Relaxed structures from a DFT study of an N vacancy near the interface of SiO2 on the polar faces of Al0.25Ga0.75N

They can include metastable forms and reference structures, such as a clean host or a free molecule. Learned potentials proposed many of the starting structures, and made any amorphous part.

A reaction's end (Al20Ga59H8N74O73Si33, charge +1), relaxed in HSE06:
267
Lattice="11.4786 0 0 -0.4415 11.4701 0 0.8757 -0.6175 24.9292" pbc="T T T"
N 2.281 8.804 0.423
N 8.494 7.152 0.485
N 4.622 11.026 0.593
N 9.401 4.131 0.692
N 6.243 4.861 0.743
N 3.292 5.69 0.712
N 0.152 6.419 0.699
N 5.434 7.89 0.66
N 1.884 0.39 0.878
N 10.375 1.109 0.949
N 7.226 1.876 0.887
N 1.034 3.367 0.858
N 10.75 9.542 0.858
N 7.785 10.297 0.864
N 4.137 2.668 0.963
Ga 4.08 9.235 1.135
Ga 8.029 5.385 1.243
Ga 1.912 6.998 1.246
Ga 10.291 7.688 1.227
Ga 6.795 0.056 1.336
Ga 3.744 0.823 1.288
Ga 11.153 4.675 1.333
Ga 7.219 8.483 1.294
Al 1.049 10.04 1.269
Ga 9.017 2.372 1.411
Ga 2.787 3.95 1.42
Al 5.019 6.14 1.356
Al 9.485 10.834 1.449
Al 0.596 1.63 1.467
Ga 5.912 3.148 1.503
N 4.081 9.125 3.119
N 8.039 5.44 3.24
N 1.958 6.977 3.237
N 10.273 7.71 3.213
N 1.102 9.971 3.199
N 6.751 0.063 3.326
N 3.745 0.822 3.304
N 0.639 1.623 3.337
N 11.171 4.67 3.282
N 5.007 6.181 3.262
N 7.155 8.472 3.254
N 9.434 10.782 3.328
N 8.976 2.389 3.358
N 5.916 3.187 3.418
N 2.811 3.973 3.357
Ga 4.546 10.898 3.719
Al 5.425 7.942 3.824
Al 2.363 8.717 3.839
Ga 1.964 0.309 3.879
Ga 10.33 1.113 3.93
Ga 4.132 2.647 3.943
Ga 1.034 3.425 3.945
Ga 9.394 4.202 3.919
Al 6.329 4.96 3.912
Al 3.26 5.731 3.891
Ga 0.155 6.462 3.864
Ga 8.514 7.214 3.89
Ga 10.781 9.488 3.858
Ga 7.65 10.259 3.919
Ga 7.213 1.864 3.969
H 4.432 10.356 5.33
N 5.438 7.974 5.749
N 2.016 0.346 5.838
N 6.349 4.978 5.811
N 3.234 5.779 5.8
N 0.176 6.455 5.842
N 8.527 7.274 5.846
N 2.364 8.708 5.778
N 10.784 9.531 5.811
N 10.343 1.118 5.87
N 7.252 1.91 5.906
N 4.121 2.74 5.883
N 1.002 3.45 5.88
N 9.46 4.245 5.868
N 7.58 10.346 5.891
H 5.204 0.371 6.386
Al 1.903 6.968 6.413
Al 4.092 9.055 6.401
Ga 0.636 1.631 6.482
Ga 9.039 2.446 6.463
Ga 5.919 3.218 6.501
Ga 2.77 4.009 6.462
Al 11.192 4.71 6.455
Ga 8.095 5.487 6.516
Ga 5.025 6.213 6.497
Ga 10.31 7.758 6.46
Ga 7.172 8.519 6.502
Ga 1.069 10.043 6.461
Ga 9.446 10.791 6.456
Al 6.929 0.235 6.599
Ga 3.66 1.031 6.58
N 11.199 4.689 8.339
N 1.942 6.988 8.313
N 4.194 9.282 8.282
N 6.803 0.14 8.442
N 0.663 1.595 8.421
N 8.997 2.408 8.382
N 2.819 3.949 8.396
N 10.29 7.793 8.406
N 1.08 10.122 8.418
N 9.454 10.784 8.387
N 3.668 0.936 8.492
N 5.878 3.253 8.453
N 8.048 5.465 8.467
N 5.069 6.271 8.487
N 7.145 8.505 8.46
Ga 0.13 6.485 8.944
Ga 2.39 8.789 8.905
Ga 10.323 1.12 8.986
Al 4.129 2.731 8.983
Ga 1.042 3.412 9.049
Ga 9.434 4.192 9.026
Ga 3.283 5.714 9.036
Ga 7.692 10.289 9.034
Ga 4.576 11.083 9.025
Al 1.955 0.391 9.085
Ga 7.234 1.964 9.066
Al 6.334 4.981 9.146
Ga 8.529 7.258 9.108
Al 5.436 8.035 9.137
Ga 10.794 9.556 9.09
N 4.099 2.767 10.806
N 2.384 8.717 10.83
N 10.312 1.136 10.883
N 9.447 4.128 10.93
N 0.172 6.514 10.864
N 7.719 10.311 10.937
N 2.008 0.411 11.022
N 7.267 1.947 10.999
N 1.002 3.329 10.99
N 3.213 5.753 11.011
N 8.548 7.265 11.044
N 4.544 11.047 11.002
N 6.326 4.959 11.101
N 5.352 8.107 11.122
N 10.849 9.603 11.084
Al 1.89 6.986 11.177
Ga 6.811 0.133 11.524
Ga 3.823 1.033 11.524
Ga 11.209 4.697 11.53
Al 0.558 1.559 11.574
Al 9.042 2.394 11.566
Ga 5.832 3.113 11.607
Ga 1.2 10.071 11.594
Ga 9.455 10.854 11.575
Ga 2.752 3.927 11.666
Ga 8.174 5.43 11.668
Ga 10.345 7.76 11.745
Ga 7.231 8.56 11.687
Al 3.956 9.36 11.652
Ga 4.98 6.243 11.8
O 5.064 1.983 13.035
O 2.678 9.736 13.1
O 11.713 0.941 13.175
H 2.8 3.832 13.187
O 6.933 -0.064 13.289
O 9.329 2.146 13.25
O 11.386 5.173 13.26
H 10.545 7.871 13.264
O 8.702 5.259 13.376
O 7.524 8.927 13.453
O 4.973 6.067 13.621
O 9.079 11.052 13.722
Si 10.303 1.089 13.963
Si 7.492 10.417 14.041
Si 10.086 5.247 14.196
O 3.264 7.7 14.632
Si 5.194 2.273 14.652
Si 2.996 9.28 14.688
O 6.37 3.413 14.771
O 4.378 10.056 14.914
Si 4.134 6.364 14.967
O 3.719 2.715 15.14
O 10.17 4.004 15.215
O 3.002 5.227 15.24
O 10.085 6.557 15.179
O 10.636 1.463 15.492
O 5.601 1.017 15.563
O 6.911 10.482 15.558
O 1.155 3.24 15.691
Si 2.687 3.75 15.828
O 1.871 9.55 15.812
O 7.745 5.586 15.886
Si 5.365 10.919 15.86
Si 11.07 2.958 16.016
Si 7.114 4.074 16.066
O 5.037 6.582 16.333
Si 8.935 6.662 16.292
O 8.627 8.257 16.53
O 10.911 9.641 16.647
O 8.132 3.014 16.732
O 5.918 4.272 17.141
Si 0.958 9.385 17.162
O 2.977 3.783 17.393
Si 9.467 9.382 17.356
O 4.885 10.569 17.351
O 10.614 3.059 17.576
O 8.609 10.733 17.631
Si 5.579 5.764 17.664
O 9.451 6.165 17.743
O 1.077 7.926 17.904
Si 9.058 2.963 18.073
O 1.421 10.526 18.235
O 6.908 6.274 18.49
O 4.38 5.632 18.727
Si 3.127 4.602 18.753
Si 5.373 -0.466 18.907
O 8.867 1.582 18.863
Si 8.415 5.768 18.923
O 9.876 8.907 18.853
Si 8.47 0.031 18.957
O 1.82 5.529 18.977
O 4.492 0.883 19.124
O 8.564 4.157 19.065
O 6.9 -0.088 19.174
Si 1.376 7.056 19.266
Si 1.681 -0.383 19.758
O 3.394 3.421 19.812
O 4.448 9.719 19.79
O 2.101 1.164 19.963
O 2.601 7.801 20.008
Si 3.582 1.843 20.077
Si 9.951 9.836 20.186
O 11.192 10.857 20.194
O 8.897 6.485 20.283
O 11.569 6.891 20.259
O 8.662 10.786 20.268
Si 3.263 9.094 20.706
O 2.144 10.254 20.804
Si 10.179 7.12 21.042
O 10.027 8.709 21.324
O 4.325 1.873 21.511
O 5.793 -0.264 22.088
O 3.625 8.649 22.237
Si 5.24 1.143 22.595
O 10.105 6.451 22.553
O 5.357 4.167 23.23
O 1.538 7.292 23.237
O 6.145 8.612 23.16
O 11.477 4.251 23.291
O 2.756 4.688 23.343
O 6.43 1.915 23.387
O 10.198 1.887 23.404
O 8.784 4.078 23.392
O 7.413 6.228 23.37
O 1.551 0.866 23.531
O 4.69 6.583 23.53
Si 2.677 8.36 23.534
Ga 6.03 10.351 23.505
O 8.21 -0.586 23.605
O 8.725 8.306 23.59
O 4.135 0.62 23.747
Ga 7.022 3.689 23.714
Ga 1.188 5.549 23.664
Si 8.963 6.72 23.667
O 1.991 9.844 23.689
O 10.344 10.321 23.657
Si 10.21 3.435 23.8
Si 4.209 5.054 23.835
Si 6.164 7.2 23.812
Ga 11.285 0.567 23.888
Si 2.718 -0.078 24.043
Si 8.872 9.829 24.02
H 8.067 1.232 24.792
H 1.934 2.721 24.764
H 11.562 9.032 24.769
H 5.118 2.09 24.879
